trigonal InGaSb2 [No. 156], -2% biaxial strain parallel to (0001) | DFT-PBEsol | calculated bandgap energy 0.00 eV [experiment: unstrained Ga0.5In0.5Sb (alloy, F-43m): band gap = 0.43 eV]